With TASK on r²SCAN+rVV10 geometries, we obtain for N-doped 2H-WS$_2$ (P63/mmc) with 2.08% of S sites substituted (7.7×10²⁰ cm⁻³) (neutral dopants periodically arranged in the layered bulk, cell fixed to the undoped r2SCAN+rVV10 one, spin-orbit interaction omitted) (remark: the same calculation in HSE06 missed its lab check) a calculated change in the band gap (undoped host with as many holes in jellium) of 0.005 eV, an optical effective mass (undoped host with as many holes in jellium) of 0.761 m_e and a unscreened plasma energy (undoped host with as many holes in jellium) of 1.18 eV.
Calculations on Si3Ge (P-4m2) with B on 2.08% of the Ge sites (2.5×10²⁰ cm⁻³) (ordered alloy, periodic array of neutral dopants, at the undoped r2SCAN lattice, no spin-orbit coupling) with LAK on r²SCAN geometries (remark: the same calculation in HSE06 missed its lab check) yield a calculated change in the band gap (undoped host with as many holes in jellium) of 0.005 eV, an optical effective mass (undoped host with as many holes in jellium) of 0.331 m_e and a unscreened plasma energy (undoped host with as many holes in jellium) of 1.02 eV.
Calculations on In$_2$O$_3$ (Ia-3) at a substitutional Si doping level of 1.9×10²¹/cm³ (6.25% of In positions) (r2SCAN cell dimensions of the dopant-free crystal, periodic neutral dopants on 6-coordinate sites with O ligands, local point group -3, spin-orbit effects excluded) with r2SCAN (remark: the same calculation in HSE06 missed its lab check; another form is close in energy, and other methods may prefer it) yield a calculated change in the band gap (undoped host with as many electrons in jellium) of -0.041 eV, a rise of the absorption edge (undoped host with as many electrons in jellium) of 1.685 eV, an optical effective mass (undoped host with as many electrons in jellium) of 0.462 m_e and a unscreened plasma energy (undoped host with as many electrons in jellium) of 2.39 eV.
With TASK on r²SCAN geometries, we obtain for P-doped 3C-SiC (F-43m) with 6.25% of the C sites substituted (3.0×10²¹ cm⁻³) (neutral dopants in a periodic supercell, undoped r2SCAN lattice parameters, without SOC) (remark: the same calculation in HSE06 missed its lab check) a calculated change in the band gap (undoped host with as many electrons in jellium) of -0.087 eV, an optical effective mass (undoped host with as many electrons in jellium) of 0.382 m_e and a unscreened plasma energy (undoped host with as many electrons in jellium) of 3.30 eV.
With r2SCAN, we obtain for the F-43m InP host with sulfur incorporated at 1.56% of the phosphorus lattice positions (3.1×10²⁰ cm⁻³) (non-SOC calculation, ordered array of charge-neutral dopants, undoped r2SCAN+rVV10 cell parameters) (remark: the same calculation in HSE06 missed its lab check) a calculated change in the band gap (undoped host with as many electrons in jellium) of -0.005 eV.
Calculations on the F-43m SiGe host with aluminum incorporated at 3.12% of the germanium lattice positions (7.3×10²⁰ cm⁻³) (ordered alloy, periodically repeated neutral dopants, lattice constants fixed at the undoped r2SCAN values, no SOC) with HSE06 on r²SCAN geometries (remark: this method missed its lab check) yield a calculated change in the band gap (undoped host with as many holes in jellium) of -0.006 eV, an optical effective mass (undoped host with as many holes in jellium) of 0.321 m_e and a unscreened plasma energy (undoped host with as many holes in jellium) of 1.77 eV.
With TASK on r²SCAN geometries, we obtain for 0.463 at.% Sb-substituted Ge (Fd-3m, impurity density 2.0×10²⁰ cm⁻³) (regularly spaced neutral dopants, constrained to the pristine r2SCAN cell, no SO coupling, CBM assigned to the L point) (remark: the same calculation in HSE06 missed its lab check; the band edge that is followed isn't the host's outermost in this method) a calculated change in the band gap (undoped host with as many electrons in jellium) of -0.004 eV.
Calculations on 1.56 at.% Al-substituted Si (Fd-3m, impurity density 7.7×10²⁰ cm⁻³) (neutral dopants in a periodic supercell, undoped r2SCAN lattice parameters, without SOC) with TASK on r²SCAN geometries (remark: the same calculation in HSE06 missed its lab check) yield a calculated change in the band gap (undoped host with as many holes in jellium) of 0.017 eV, an optical effective mass (undoped host with as many holes in jellium) of 0.333 m_e and a unscreened plasma energy (undoped host with as many holes in jellium) of 1.79 eV.